{"compound": "S on N's site near the interface of SiO2 on the polar faces of GaN", "system": "3.9 Å into the GaN from interface 1, the Ga face, (0001), of GaN against SiO2", "method": "r²SCAN", "remark": "one site in one model; shallow levels aren't counted", "sole stable charge state within the GaN band gap [e]": 1}
{"compound": "Si_Ga substitutional defect near the Si3N4/GaN interface, polar-face model", "system": "depth 3.3 Å in the GaN, Ga-polar (0001) face against Si3N4, interface 1", "method": "HSE", "remark": "one site in one model; shallow levels aren't counted", "sole stable charge state within the GaN band gap [e]": 1}